Within HSE06 ΔSCF, a Si atom (bonded to 1 H at 1.50 Å and 4 O at 1.65 to 1.78 Å; bonded to the added H; 5.1 Å into the amorphous SiO2 from the interface) at interstitial H (charge -1; 6.0 Å into the amorphous SiO2 from the interface) in a stack of SiO2 on Si(111) (remark: atoms' shifts narrowly missed their lab check; one small model of the interface; the frozen core made Si's shifts 12% too large in test molecules) is found to have a ΔBE (Si 2p, same atom, with defect minus without) of -2.00 eV.

Within r2SCAN ΔSCF, a hydrogen interstitial defect next to an oxygen interstitial defect (H_i–O_i) in 4H-carborundum (P6_3mc, #186) (4H polytype, charge -1, atom: Si with 1 H at 1.51 Å, 1 O at 1.63 Å and 3 C at 1.87 to 1.91 Å, 1.5 Å from the defect) (remark: such values missed their lab check; the frozen core may make Si's shifts 10 to 20% too large) is found to have a silicon 2p core-electron binding energy minus its value at the same site in the defect-free lattice of -0.87 eV, a Si 2p core-level binding energy shift relative to the average over Si sites in the perfect crystal of -0.85 eV, an initial-state component of the silicon 2p XPS chemical shift, referenced to the same crystallographic site in the defect-free host of -0.92 eV and a ΔEB(Si 2p) due to final-state effects (vs. the same site in the pristine host) of 0.05 eV.